First-principles data

r2SCAN gives AlSiAs (P3m1) a net magnetization of 0.0 Bohr magnetons per atom.

r2SCAN predicts that Y3Co8Ge (P63/mmc) has a net magnetization of 0.8 Bohr magnetons per atom.

r2SCAN+rVV10 predicts that Bi2In7Se12 (R-3m) has a net magnetization of 0.0 Bohr magnetons per atom.

r2SCAN+rVV10 gives CsHf2Ti4GaSi9Te2 (Pmm2) a net magnetization of 0.0 Bohr magnetons per atom.

r2SCAN predicts that Cu2BeSiTe3Se (P1) has a net magnetization of 0.0 Bohr magnetons per atom.

r2SCAN gives Ca3NiP2 (Pnma) a net magnetization of 0.0 Bohr magnetons per atom.

r2SCAN gives KSc2Hf5N8 (R-3m) a net magnetization of 0.0 Bohr magnetons per atom.

r2SCAN predicts that AuTaS3 (Cmcm) has a net magnetization of 0.0 Bohr magnetons per atom.

r2SCAN predicts that Ni4GeSi (P21/m) has a net magnetization of 0.0 Bohr magnetons per atom.

r2SCAN predicts that TlInGa2N4 (I-42m) has a net magnetization of 0.0 Bohr magnetons per atom.

r2SCAN+rVV10 predicts that LiTlMg2Zn4S8 (P-4) has a net magnetization of 0.0 Bohr magnetons per atom.

B3LYP predicts that Au18Al17PS36 (P-3m1) has a net magnetization of 0.0 Bohr magnetons per atom.

r2SCAN predicts that ScGa4N5 (Cmc21) has a net magnetization of 0.0 Bohr magnetons per atom.

r2SCAN gives CsY3F10 (Fm-3m) a net magnetization of 0.0 Bohr magnetons per atom.

r2SCAN predicts that LiTiTa2N4 (P-3m1) has a net magnetization of 0.0 Bohr magnetons per atom.

r2SCAN predicts that CsBiO2 (C2/c) has a net magnetization of 0.0 Bohr magnetons per atom.

r2SCAN+rVV10 predicts that Ba2ZnSi3 (P6/mmm) has a net magnetization of 0.0 Bohr magnetons per atom.

r2SCAN+rVV10 gives Na3Li(C2O4)2 (P-1) a net magnetization of 0.0 Bohr magnetons per atom.

HSE06 gives zinc-blende GeC (F-43m) a net magnetization of 0.0 Bohr magnetons per atom.

r2SCAN predicts that KNiAlH6 (Imma) has a net magnetization of 0.0 Bohr magnetons per atom.

HSE06+D3 predicts that TaRe7Te8Se8Cl32 (P1) (remark: the magnetic order is undecided) has a net magnetization of 0.0 Bohr magnetons per atom.

r2SCAN predicts that Pt2B (Pa-3) has a net magnetization of 0.0 Bohr magnetons per atom.

r2SCAN predicts that Tl4PbU3O12 (Im-3m) has a net magnetization of 0.0 Bohr magnetons per atom.

r2SCAN+rVV10 gives NaGeSi2As3 (C2/m) a net magnetization of 0.0 Bohr magnetons per atom.